{"formula": "Y4C5", "sg": "Pbam", "case": "Hf substituting for Y (5-fold site), 1 in 16", "xc": "r²SCAN+SOC", "remark": "doubtful: it includes the strain energy of another functional's geometry", "energy of substitution [eV]": -0.42}
{"formula": "BaSrRhO3", "sg": "C2/m", "case": "S substituting for O (site 2 of 3), 1 in 18", "xc": "r2SCAN", "density of states N(E) averaged over approximately EF ± 0.4 eV [states/eV per atom]": 0.389}
{"formula": "Sc2NiIn2Sn4", "sg": "Cmmm", "case": "(100) surface, 8.5 Å film", "xc": "r²SCAN+rVV10", "remark": "doubtful: it includes the strain energy of another functional's geometry", "specific surface energy [J/m²]": 1.13}
{"formula": "O8SiSn6", "sg": "No. 119", "case": "Se atom occupying a Sn lattice site, substitution level 1/12", "xc": "LDA", "remark": "doubtful: it includes the strain energy of another functional's geometry", "energy of substitution [eV]": 2.36}
{"formula": "NbRu3", "sg": "I4/mmm", "case": "(100) surface, 3.8 Å film", "xc": "SevenNet-0 (machine-learned potential)", "specific surface energy [J/m²]": 2.34}
{"formula": "Ca3Ga4Si2", "case": "(110) surface slab, slab thickness of about 8 Å, indexed in the ordered cell, Ca atoms nearest the surface replaced with Y", "xc": "PBEsol", "work function [eV]": 4.17}
{"formula": "In6GaPAs6", "sg": "R3m", "case": "neutral Ga-on-As antisite (site 1 of 6), 42-atom cell, from the pure elements", "xc": "HSE06", "remark": "doubtful: it includes the strain energy of another functional's geometry", "E_form [eV]": 2.42}
{"formula": "(010) Al2Ca3Ga4 surface", "sg": "No. 12", "case": "6.6 Å thick layer", "xc": "HSE06", "density of states N(E) averaged over approximately EF ± 0.2 eV [states/eV per atom]": 0.357}
{"formula": "(010) CoCu5Ti6 surface", "sg": "No. 35", "case": "12.9 Å thick layer", "xc": "HSE06", "theoretical band gap [eV]": 0.00}
{"formula": "RbKAuSb", "sg": "Amm2", "case": "Pb substituting for Au, 1 in 8", "xc": "r²SCAN+rVV10", "theoretical largest spacing between adjacent energy levels near the Fermi level [eV]": 0.459, "theoretical energy separation between the highest filled and lowest empty states [eV]": 0.459}
{"formula": "GePdPt", "sg": "No. 186", "xc": "PBEsol", "V/N [Å3/atom]": 15.6}
{"formula": "TaNbCu3Al3", "sg": "P4mm", "case": "neutral Al-on-Nb antisite, 32-atom cell, from the pure elements", "xc": "PBEsol", "E_form [eV]": -0.47}